Simulation summary

1. SiF4 [No. 139], at 2 gigapascals: r2SCAN+D3(BJ) CBM effective mass 0.61 m₀
2. Sn4ZrS8Se2 [No. 156], +1% (0001) biaxial strain: PBE+D3(BJ) CBM effective mass 0.59 m₀
3. ordered WS1.75Te0.25 [No. 156]: DFT-LDA (remark: doubtful: the gap is so narrow that the bands may be inverted) CBM effective mass 0.45 m₀
4. InGaAl2AsP2Sb [Pm], +1.5% shear strain between [001] and [010]: GGA-PBEsol (remark: doubtful: the gap is so narrow that the bands may be inverted) CBM effective mass 0.13 m₀